With r²SCAN on HSE06 geometries, we obtain for a vacancy of O next to interstitial H in α-quartz SiO2 (P3221) (charge 0, spin 1/2, about C1 symmetry, nucleus: O with 2 Si at 1.61 to 1.62 Å, 1.62 Å from the atom with the most spin) (remark: this charge is never the stable one) a ¹⁷O quadrupole coupling constant of -4.74 MHz and a spin density integrated over the atom's Voronoi cell of 0.080 electrons.